DFT results

When a (100) surface slab of MgLa2Ga2 (film thickness ~8 Å, plane indexed on the ordered lattice, Sn replacing the outermost Ga atoms) is calculated with DFT (LDA), the work function is 3.26 eV.

We ran DFT-PBEsol on the (110) surface of NbRh4Al5 (P4/mmm) (6.3 Å film) and found that its work function is 4.67 eV.

We ran BEEF-vdW on Ni3Sn2Sb (110) (Cmcm) (17.7 Å thin film) and found that its work function is 4.73 eV.

When Sr4Te3 (11-20) (R-3m) (11.5 Å thin film) is calculated with DFT-r2SCAN, the work function is 2.44 eV.

When Y6Rh5Cu (010) (Cmmm) (21.5 Å thin film) is calculated with DFT (LDA), the work function is 3.13 eV.

When BaGa2Si2 (110) (Cmcm) (11.9 Å thin film) is calculated with BEEF-vdW, the work function is 3.23 eV.

When ordered Hf0.4Zr0.4Ti0.2N (110) (I4mm) (9.0 Å thin film) is calculated with DFT-HSE06, the work function is 1.92 eV.

When Y2Rh2Zn (010) (C2/c) (10.6 Å thin film) is calculated with WC, the work function is 2.80 eV.